Sc2Te, (100) film, about 8 Å thick, with In for the outermost Sc by DFT (PBEsol) -> mean density of states in a window of roughly ±0.2 eV centred on EF 0.962 states/eV per atom
intermetallic PtNiGa (100) (C2/m), 12.0 Å thick by HSE06 hybrid DFT -> calculated VBM–CBM gap 0.0 eV
PtPbAsO6 (P312) by MS0 -> mean density of states in a window of roughly ±0.4 eV centred on EF 0.328 states/eV per atom
ordered In0.875Ga0.125As0.75Sb0.25 (Pm), neutral Sb-site vacancy (V_Sb) (next to 4 In), 32-atom simulation cell, with respect to the elemental phases by r2SCAN meta-GGA -> E_form 2.4 eV
Cd5ZnS3Se3 (P3m1), neutral Cd-site vacancy (V_Cd) (site 1 of 5), simulation box of 36 atoms by DFT (PBEsol) (remark: doubtful) -> M_tot per cell 0.419 μB, maximum site-projected spin moment 0.050 μB
ordered PtSe0.125S0.875 (P1) by HSE06 hybrid DFT -> mixing enthalpy with respect to P42/m PtS and P42/m PtSe 6.612 meV/atom
Cu2GeSSe2 (Cm), Ga-for-Ge substitution (Ga_Ge), substitution level 1/5 by HSE06 hybrid DFT -> substitution energy E_sub -1.0 eV
TaPt2S2Se4 (P3m1) by HSE12s -> mean density of states in a window of roughly ±0.4 eV centred on EF 0.189 states/eV per atom
intermetallic TiPdNiAu (100) (I-4m2), 5.8 Å thick by r²SCAN+rVV10 -> vacuum work function 4.5 eV
ZrSSe (P63mc), neutral Se-site vacancy (V_Se), simulation box of 24 atoms by r²SCAN+D3(BJ) (remark: doubtful: the moment doesn't fit the electron count, so bands are partly filled on this k-mesh) -> M_tot per cell 1.777 μB, maximum site-projected spin moment 0.240 μB
intermetallic Ti4Pt5Zn (101) (P4/mmm), 11.1 Å thick by vdW-DF2 -> mean density of states in a window of roughly ±0.2 eV centred on EF 0.851 states/eV per atom
CaLa2SnN (P4/mmm), neutral La vacancy, 30-atom cell, from the pure elements by r2SCAN meta-GGA -> E_form 1.3 eV
intermetallic Hf2Ni2Zn3 (100) (C2/m), 8.2 Å thick by DFT-LDA -> mean density of states in a window of roughly ±0.2 eV centred on EF 0.777 states/eV per atom
ordered Hf0.5Ti0.5N (010) (Pmmn), 4.4 Å thick by WC -> vacuum work function 2.1 eV
In2F3 (C2/m), (010) surface, 4.3 Å film by PET-MAD-S 1.6 (machine-learned potential) -> specific surface energy 0.3 J/m2
intermetallic Pt2Pd (110) (I4/mmm), 3.9 Å thick by MS-B86bl (remark: doubtful: it includes the strain energy of another functional's geometry) -> specific surface energy 2.0 J/m2
lanthanum silver copper arsenide (La2AgCu3As4) (C222), Zn-for-As substitution (Zn_As) (site 2 of 3), substitution level 1/12 by r2SCAN meta-GGA -> substitution energy E_sub 0.4 eV
Zr4AuIn3 (P4/mmm), neutral Au-on-In antisite (site 1 of 2), 32-atom cell, from the pure elements by rev-vdW-DF2 (remark: doubtful: it includes the strain energy of another functional's geometry) -> E_form -0.4 eV
intermetallic VAu (100) (P21/m), 8.2 Å thick by DFT (PBEsol) -> avg. NN distance rNN 2.514 Å, film thickness (nucleus to nucleus) 6.632 Å, minimum atomic pair distance r_min 2.325 Å
ordered Ga0.75Al0.25P0.75Sb0.25 (Pmm2), neutral P interstitial (P_i), 32-atom simulation cell, with respect to the elemental phases by DFT-LDA (remark: doubtful: it includes the strain energy of another functional's geometry) -> E_form 2.7 eV
ordered CuTe0.5S0.5 (P21) by r2SCAN meta-GGA -> mean density of states in a window of roughly ±0.4 eV centred on EF 0.246 states/eV per atom
thallium chromium vanadium iodide (TlCrVI6) (P312), (11-20) surface, 3.5 Å thick by DFT-LDA (remark: doubtful: a label or description may not fit the structure that was computed) -> IP 4.9 eV
scandium selenide (ScSe2) (P-1), nanosheet, number of layers: 2 by HISS+SOC -> calculated VBM–CBM gap 2.7 eV
ordered Ga0.5Al0.5P0.5Sb0.5 (Pm), neutral P-site vacancy (V_P) (site 2 of 3), simulation box of 24 atoms by SCAN -> calculated energy separation between the highest filled and lowest empty states 0.000 eV